Calculated properties

According to MS-B86bl, AuIn8 [I4/mmm] has an electronic DOS in a window of about ±0.2 eV centered on the Fermi energy of 0.416 states/eV per atom. At the r2SCAN-L level, orthorhombic SrIrNi [No. 74] shows an electronic DOS in a window of about ±0.2 eV centered on the Fermi energy of 0.730 states/eV per atom. At the r²SCAN level, AlCu7 [P2/m] shows an electronic DOS in a window of about ±0.2 eV centered on the Fermi energy of 0.270 states/eV per atom. At the r²SCAN level, TiSb [P213] shows an electronic DOS in a window of about ±0.2 eV centered on the Fermi energy of 0.509 states/eV per atom, a Hill shear modulus of 58.88 GPa, a modulus of elasticity (Hill average) of 150.1 GPa, an elastic constant C11 of 213.0 GPa, an elastic constant C12 of 59.98 GPa and an elastic constant C44 of 49.37 GPa. According to optPBE-vdW, Ca4Ir2Co2AlGa [C2] has an electronic DOS in a window of about ±0.2 eV centered on the Fermi energy of 0.628 states/eV per atom, a spin polarization P close to the Fermi level of -13.34 % and a largest atomic spin magnetic moment of 0.768 Bohr magnetons. At the r²SCAN level, trigonal Y₂Ni₄In₃ [No. 164] shows an electronic DOS in a window of about ±0.2 eV centered on the Fermi energy of 0.578 states/eV per atom. At the r²SCAN level, rhombohedral Hf₃Ru₄Zn [No. 166] ((0001) biaxial strain, ε = +1%) shows an electronic DOS in a window of about ±0.2 eV centered on the Fermi energy of 0.457 states/eV per atom, a strain energy Es of 3.379 meV atom⁻¹ and a mean in-plane stress σ∥ (positive = tensile) of 3.405 GPa. According to GGA-PBEsol, hexagonal LaCu₂Ga [No. 194] (remark: doubtful) has an electronic DOS in a window of about ±0.2 eV centered on the Fermi energy of 0.818 states/eV per atom. According to DFT-LDA, orthorhombic ZrTaAg₈ [No. 65] has an electronic DOS in a window of about ±0.2 eV centered on the Fermi energy of 0.580 states/eV per atom. According to HSE06+D3(BJ), Hf2TaS5Te [P3m1] (+1.6% biaxial strain in the (0001) plane, other dimensions held) has an electronic DOS in a window of about ±0.2 eV centered on the Fermi energy of 0.281 states/eV per atom. At the GGA-PBEsol level, orthorhombic Sc₄CoGa₃ [No. 25] shows an electronic DOS in a window of about ±0.2 eV centered on the Fermi energy of 0.779 states/eV per atom. At the MS2 level, tetragonal ScPt₂Ga₇ [No. 139] shows an electronic DOS in a window of about ±0.2 eV centered on the Fermi energy of 0.271 states/eV per atom.